Simulation summary

Compound & Symmetry & Theory & Remark & Result \\
\hline
Cs3NiO2 & Pnnm & r2SCAN+rVV10 & - & formation energy -1.2 eV/atom \\
Ag2Zn(CO3)2 & R-3, rhombohedral & DFT-r2SCAN & - & volume 11 Å³/atom \\
CsRb2(BF4)F2 & P-4m2, tetragonal & DFT-r2SCAN & - & density 3.26 g/cm³; energy above competing phases 82 meV/atom; cohesive energy 4.36 eV/atom \\
intermetallic Cs2Pt & P42/mnm, tetragonal & DFT-PBE & - & formation energy 0.0 eV/atom \\
Sr2SiS4 & P21, monoclinic & DFT-PBE & - & volume 25 Å³/atom \\
Ag7ZrF15 & Cm & DFT-r2SCAN & - & density 5.72 g/cm³; energy above competing phases 17 meV/atom; cohesive energy 3.57 eV/atom \\
Fe3GeO6 & R3, rhombohedral & r2SCAN+rVV10 & the magnetic order is undecided & magnetic moment 0.0 μB/atom \\
ScIn4F7 (scandium indium fluoride) & F-43m, cubic & r2SCAN+U & - & volume 23 Å³/atom \\
LaAlH6 (lanthanum aluminum hydride) & R-3m, rhombohedral & DFT-HSE06 & - & formation energy -0.4 eV/atom \\
Na5Li2Mn3Se10 (sodium lithium manganese selenide) & C2/m, monoclinic & DFT-r2SCAN & - & share of Se p in the states at the Fermi level 93 % \\
RbAg3Te2 (rubidium silver telluride) & C2/m, monoclinic & r2SCAN+rVV10 & - & magnetic moment 0.0 μB/atom \\
intermetallic Sc2MnPt & Fm-3m, cubic & DFT-r2SCAN & - & density 7.71 g/cm³; cohesive energy 4.91 eV/atom; states at Fermi level 1.178 per eV per atom \\